Calculated properties

We ran GGA-PBEsol on MgNiF4(100) [Cmmm, orthorhombic] (13.2 Å film) and found that its net magnetization is 0.33 μB/atom.
We ran GGA-PBEsol on CoNi2 [P-3m1, trigonal] and found that its net magnetization is 0.98 μB/atom.
We ran GGA-PBEsol on the (111) surface of Fe3Ge [Pm-3m] (4.2 Å film) and found that its net magnetization is 1.70 μB/atom.
We ran r²SCAN on a (10-10)-oriented surface of cobalt monoaluminide (CoAl) [R-3m, rhombohedral] (6.2 Å film) and found that its net magnetization is 0.56 μB/atom.
We ran LDA on a (11-20)-oriented surface of manganese monotelluride (MnTe) [P6_3/mmc, hexagonal] (8.1 Å film) and found that its net magnetization is 1.30 μB/atom.
When FeCo2 [P-3m1, trigonal] is calculated with LDA, the net magnetization is 1.64 μB/atom.
When Ti2CrN3 [Immm] is calculated with LDA, the net magnetization is 0.31 μB/atom.
When CoPd2Ni [Pmmm, orthorhombic] is calculated with LDA, the net magnetization is 0.79 μB/atom.
We ran HSEsol on a sheet of Cr4O4BrCl3 and found that its net magnetization is 1.00 μB/atom.
We ran LDA on double perovskite barium nickel tungstate and found that its net magnetization is 0.20 μB/atom.
When LaFeSi(100) [P4/nmm, tetragonal] (6.1 Å film) is calculated with r2SCAN+rVV10, the net magnetization is 0.54 μB/atom.
When MnAu4(110) [I4/m, tetragonal] (9.1 Å film) is calculated with GGA-PBEsol, the net magnetization is 0.86 μB/atom.